Computed values

With r²SCAN, we obtain for InZnHf2 in #123 a ΔE_f of -0.21 eV/atom.

With r²SCAN, we obtain for 9R-barium metasilicate (-4.5% strain along [1-100], no Poisson relaxation) an avg. NN distance r_NN of 1.973 Å, a d_min(Si–first shell) of 1.780 Å and a largest Si–ligand distance in the first coordination shell of 1.849 Å.

Calculations on ZnAu2Pt in #123 with AM05 yield a cell volume per atom of 15.5 Å3/atom.

Calculations on AgTa2 in #129 with EAM (force field) (remark: doubtful: it relaxed to a cell whose proportions differ from the given one's by over 8%) yield a G_VRH of 50.52 GPa, an E_Hill of 136.0 GPa, a C11 of 188.6 GPa, a C12 of 127.7 GPa, a C13 of 128.3 GPa and a C33 of 176.5 GPa.

With r²SCAN, we obtain for Sn2Pt2S2Te5Se in Cm (remark: doubtful: it relaxed to a cell whose proportions differ from the given one's by over 8%) a bulk modulus B_0 of 26 GPa.

With r²SCAN, we obtain for In3Ga5Sb8 in P3m1 (remark: without LO-TO splitting) a top zone-centre optical mode of 214 cm-1.

Calculations on GeGa2O4 in #40 with LDA (remark: doubtful: it includes the strain energy of another functional's geometry) yield a ΔE_f of -1.79 eV/atom.

With r²SCAN, we obtain for Ba2TlKBr6 in #146 a frequency of the lowest Γ-point optical mode (negative values denote imaginary frequencies) of 33.42 cm-1, an average ε_∞ of 2.833, a polarization-averaged long-wavelength refractive index of 1.683 and a linear birefringence (e-ray index minus o-ray index) of -0.021.